DFT results

Task: estimate the DFT-r2SCAN result for LaCoSi (space group P4/nmm).
Answer: maximum local magnetic moment 0.84 μ_B, spontaneous magnetization 0.00 T, magnitude of the spin polarisation P at the Fermi energy 0.0 % and energy by which FM order is favored over the best competing order -4 meV per magnetic atom

Task: estimate the r2SCAN+rVV10 result for CrUO5(SO4) (space group P21/c).
Answer: volumetric mass density 4.06 g/cm^3, E_compound − E_competing phases 69 meV atom⁻¹ and crystal binding energy relative to isolated atoms 5.29 eV atom⁻¹

Task: estimate the DFT-PBEsol result for MgVIr2 (space group No. 225) (remark: the magnetic order is undecided).
Answer: maximum local magnetic moment 0.68 μ_B, spontaneous magnetization 0.18 T, magnitude of the spin polarisation P at the Fermi energy 77 % and energy by which FM order is favored over the best competing order 1 meV per magnetic atom

Q: What does DFT-r2SCAN give for a (010)-oriented TiGeSi surface (space group No. 63) (remark: on (010), nearest to Ge and Ti)?
A: The energy barrier for dissociating gaseous H2 on the surface (r²SCAN) is 0.85 eV and the r2SCAN TS energy for H2 dissociation relative to the gas-phase molecule and clean surface is 0.85 eV.

Q: What does DFT-PBEsol give for Ag2MgBr4 (space group No. 227)?
A: The V/N is 27 A^3/atom.

Task: estimate the DFT-r2SCAN result for ErRhIn5 (space group P4/mmm) (remark: 4f moments left out).
Answer: magnetization M 0.0 μ_B/atom

Task: estimate the DFT-PBE result for La3ThN4 (space group R-3m).
Answer: magnetization M 0.0 μ_B/atom

Task: estimate the DFT-r2SCAN result for NaYO2 (space group R-3m).
Answer: calculated smallest direct gap 5.16 eV

Task: estimate the r2SCAN+rVV10 result for the (100) surface of AcPaO4 (space group Cmc21).
Answer: specific surface energy 1.2 J m⁻²

Q: What does DFT-r2SCAN give for Sc2MnRh5B2 (space group No. 127)?
A: The formation energy per atom is -0.9 eV atom⁻¹.

Q: What does DFT-r2SCAN give for CaNiF6 (space group No. 148)?
A: The formation energy per atom is -2.7 eV atom⁻¹.

Task: estimate the HSE with exact exchange tuned to Koopmans' condition for each design result for a hole in corundum-structured In2O3 under strains of 0% and −3%.
Answer: polaron stabilization energy 0.400 eV, barrier for a single hop 0.153 eV, optical trap depth E_opt 1.57 eV and residual energy E_res once the hole has left 0.000 eV